A hydrogen interstitial defect in yellow-phase CsSnI<sub>3</sub> (space group Pnma) was studied in the study of a defect (r²SCAN+rVV10, against HSE06's band edges), where its defect's formation energy in mid-gap, under the growth that favours it equals 1.59 eV. Ag1 Cd1 In1 S3 (space group P1) (compare: mixture) was studied in LDA, where its volume in LDA equals 23.32 Å³ per atom and its formation energy in LDA equals -0.490 eV per atom.